Simulation summary

Compound, Space group, Case, Method, Computed band gap [eV]
SnB2VO6, R-3, -2.4% uniaxial strain along [0001], PBEsol, 0.00